First-principles data

formula  case  theory  remark  result
NbCl5 on the Si-terminated (10-12) surface of NbSi2 precovered with 7.8 Cl/nm²  slab cell with a surface area of 1.53 nm²  RPBE//rev-vdW-DF2  the same calculation in rev-vdW-DF2 missed its lab check on clean surfaces; the surface itself rearranges; it may split as it lands; the layer has a lower arrangement that the search missed; the clean surface was searched harder than the layer; it binds differently on the clean surface  change in adsorption energy from the clean surface (positive if weaker) 1.15 eV
amorphous HfO2 on amorphous InGaZn4O7  Hf atom (bonded to 5 O at 1.99 to 2.16 Å; 2.4 Å from the defect's centre; 0.4 Å into the amorphous HfO2 from the interface) at an O vacancy (charge +2; 0.6 Å into the amorphous InGaZn4O7 from the interface) in a stack  PBEsol ΔSCF on HSE06 geometries  atoms' shifts narrowly missed their lab check; one small model of the interface; includes a wider rearrangement of the stack; the frozen core made Hf's shifts 21% too large in test molecules  core-level Hf 4f binding-energy shift (relative to the same atom without the defect) 0.37 eV; initial-state part of the Hf 4f shift (relative to the same atom without the defect) 0.37 eV; final-state (screening) part of the Hf 4f shift (relative to the same atom without the defect) 0.00 eV
Si-Si back-bond oxidation of edge SiH2-Si on an H-saturated Si10 cluster mimicking a (100) silicon face, by H2O2 and HF in water  microsolvated by 3 additional waters, 1 M etchant with its components preassociated, oxidation in a single step  r²SCAN-D4/SMD//B3LYP-D4  this method missed its lab check  Gibbs energy of the reactant complex relative to the separated reactants (25 °C) 29.6 kJ/mol; Gibbs energy of the transition state relative to the separated reactants (2 Si-O bonds form, Si-Si breaks, O-O breaks and 4 H transfers, 25 °C) 82.9 kJ/mol; Gibbs energy of the product complex relative to the separated reactants (25 °C) -432.8 kJ/mol
bare Ru(0001)  band of the symmetric W-F stretch of F bonded to W (one mode per cell) at the reacting site after the step WF5* → WF4* + F* (earlier: WF6 dissociates at its bond to F), 1.0 nm² cell  rev-vdW-DF2  not checked against measurements; the product may have lower forms  infrared intensity (per cell, field normal to the surface) 53 km/mol
otherwise hydrogen-terminated Ge(001) 2x1 surface  reaction H2O(g) → OH* + H* (dissociative adsorption; OH goes to the Sn atom and H to the Ge atom) at the two atoms of one dimer (bare Ge and bare Sn), in-plane supercell area 2.56 nm²  HSE06-D3(BJ)//r²SCAN+rVV10 with a ωB97M-V cluster correction  not checked against measurements  adsorption energy before reaction (negative if bound) -0.63 eV; reaction energy (from the separated reactants to the product) -1.07 eV
α-Al2O3(0001) (initially bare) after replacement of 2.9 O/nm² with 2 Cl per O  1.37 nm² slab cell  r²SCAN+rVV10  a rebuilt layer, which a real surface needn't reach  mean length of the intact back bonds to O before the modification (surface Al bonded to 1 Cl of the added atoms) 1.765 Å; mean length of the intact back bonds to O after the modification (surface Al bonded to 1 Cl of the added atoms) 1.798 Å
zincblende InP  Mg at the In position neighboring a vacant P site (Mg_In–Va_P), charge +1, spin 1/2, about C3v symmetry, nucleus: In with 4 P at 2.55 to 2.59 Å, 4.02 Å from the atom with the most spin, mean of 6 alike  PBEsol on HSE06 geometries  this charge is never the stable one  net spin on the atom (in its Voronoi cell) 0.006 electrons
wurtzite AlN  Ti at the Al position neighboring Y at the Al position (Ti_Al–Y_Al), charge 0, spin 1/2, about Cs symmetry, nucleus: Al with 4 N at 1.88 to 1.92 Å, 2.99 Å from the atom with the most spin  PBEsol on HSE06 geometries  -  quadrupole coupling eQVzz/h of ²⁷Al 2.84 MHz; net spin on the atom (in its Voronoi cell) 0.012 electrons
gaseous Y(NMe2)3  name: tris(dimethylamido)yttrium  G0W0@ωB97X-D3(BJ)//ωB97X-D3(BJ)  not checked against measurements  binding energy of occupied level 7 (counted from the highest, with levels of like energy grouped) 13.4 eV; binding energy of occupied level 8 (counted from the highest, with levels of like energy grouped) 14.6 eV; binding energy of occupied level 9 (counted from the highest, with levels of like energy grouped) 15.0 eV; binding energy of occupied level 10 (counted from the highest, with levels of like energy grouped) 15.7 eV; binding energy of occupied level 11 (counted from the highest, with levels of like energy grouped) 19.4 eV; binding energy of occupied level 12 (counted from the highest, with levels of like energy grouped) 22.4 eV
tetragonal P42/nmc Hf0.25Zr0.75O2 with Ti substituting 3.12% of the cations  zero stress, one Zr24Hf7TiO64 special quasirandom structure (SQS)  r²SCAN+rVV10  -  effective coordination number of O 3.2; mean bond length of O 2.138 Å
Sc segregant at the N-terminated Mo(110)/TiN(111) coincidence interface  A = 0.98 nm² per solute, coincidence lattice of 14:13 surface meshes, azimuthal rotation 0.8°, TiN strained by 0.2% and -2.7%  GGA-PBEsol  the same calculation in r2SCAN missed its lab check; an idealized interface, with no sites tried inside the TiN; the fracture surfaces are metastable  Rice-Wang change in the work of separation per solute atom (negative if embrittling) (solute on the Mo fracture surface) 0.20 eV
combined attack of HF and H3O⁺ on a GeH3-SiH3 cluster representing SiGe with Ge–Si bond rupture in aqueous medium  extra explicit H2O: 3, etchant: 1 mol/L, preassociated, pathway: direct, no adduct  ωB97M-V/SMD//B3LYP-D4  this method missed its lab check  electronic energy of the reactant complex relative to the separated reactants -18.8 kJ/mol; electronic energy of the transition state relative to the separated reactants (Ge-F forms, Ge-Si breaks and 3 H transfers) 143.9 kJ/mol; electronic energy of the product complex relative to the separated reactants -40.3 kJ/mol
gas-phase reaction Ti(OH)2Br2 + H2O → Ti(OH)3Br + HBr  -  transition-state theory with Eckart tunneling on PBE0-D3(BJ)//ωB97X-D3(BJ)  the same calculation in ωB97M-V missed its lab check on rates  log10 of the rate constant in cm³ molecule⁻¹ s⁻¹ (100 °C, high-pressure limit) -16.4; log10 of the rate constant in cm³ molecule⁻¹ s⁻¹ (200 °C, high-pressure limit) -15.8; log10 of the rate constant in cm³ molecule⁻¹ s⁻¹ (300 °C, high-pressure limit) -15.4; log10 of the rate constant in cm³ molecule⁻¹ s⁻¹ (400 °C, high-pressure limit) -15.1
CoCp2 adsorbed on Si0.5Ge0.5(100), with OH on each dimer's Si and H on its Ge, on alternate sides of the row  molecular adsorption, coverage 0.82 nm⁻²  r²SCAN+rVV10  one random arrangement of the alloy  deformation energy of the surface 0.08 eV; deformation energy of the adsorbate 0.02 eV; interaction energy of the deformed adsorbate and surface -0.87 eV; nonlocal dispersion term of the adsorption energy -0.42 eV
tetragonal P42/nmc ZrO2 with Sr and Mo substituting 6.25% and 6.25% of the cations, respectively  zero stress, one Zr28Sr2Mo2O64 special quasirandom structure (SQS)  DFT-LDA  the same calculation in r2SCAN+rVV10 missed its lab check  energy relative to the polar Pca21 phase -34.1 meV per formula unit
beta-gallium sesquioxide  Tc substitutional on Ga, charge +1, spin 3/2, on the Ga site with 6 O at a mean 2.00 Å, about Cs symmetry, nucleus: Tc with 6 O at 1.97 to 2.05 Å, part of the defect and with the most spin  PBEsol on HSE06 geometries  not checked against measurements  quadrupole coupling eQVzz/h of ⁹⁹Tc -11.9 MHz